First-principles data

When a substitutional Sn impurity at the Al site (site 4 of 6) in GaAl3As4 (space group R3m) (1 in 18) is calculated with r²SCAN (remark: doubtful), the total spin magnetic moment of the cell is 0.403 Bohr magnetons and the maximum atom-resolved spin moment is 0.066 Bohr magnetons.